* BaSeS3 in P21/m, No. 11, (100) facet, 21.7 Å film: PBEsol+D3 ionization energy 4.8 eV
* Li5SbO5 in C2/m, No. 12, V_Li× defect (site 2 of 3), 33-atom cell: PW91 total spin moment per cell 0.987 μB, largest on-site spin moment 0.086 μB
* SnZrHf2O8 in Immm, No. 71: MACE-MPA-0 (machine-learned potential) ΔHf -3.2 eV per atom
* MoNiP2 in P63/mmc, No. 194, V_P× defect, 32-atom cell, from the pure elements: LDA (remark: doubtful: it includes the strain energy of another functional's geometry) E_form 2.9 eV
* ordered CdSe0.5Te0.5 in R3m, No. 160, (11-20) facet, 8.9 Å film: PBEsol ionization energy 5.5 eV
* ordered Hf0.4Ti0.6N in C2/m, No. 12, Zr_Hf defect, 16.7% Zr: PBEsol lattice parameter along the a axis 10.19 Å, b-axis lattice constant 3.076 Å, length of lattice vector c 7.500 Å, average distance from the dopant site to its 6 nearest neighbors 2.220 Å, change in average atomic volume 0.290 %
* SnSiGe2 in Cm: PBE GH 39.56 GPa, Young's modulus (Voigt–Reuss–Hill average) 96.30 GPa, Poisson's ratio (Hill) 0.217, Vickers hardness HV from an empirical formula 5.974 GPa, longitudinal wave velocity of the polycrystalline aggregate 4.810 km s⁻¹, shear sound speed (polycrystalline) 2.891 km s⁻¹
* PdLi2H4 in I4/mmm, No. 139: PET-OMat-S (machine-learned potential) K0 32 GPa